Within DFT-HSE06, Li2CdSiSeSTe2 (Cm) (remark: doubtful: it includes the strain energy of another functional's geometry) is found to have an energy relative to the composition-weighted average of Li<sub>2</sub>CdSiSe<sub>2</sub>Te<sub>2</sub> and Li<sub>2</sub>CdSiS<sub>2</sub>Te<sub>2</sub> in their Fmm2 forms of -1.332 meV per atom.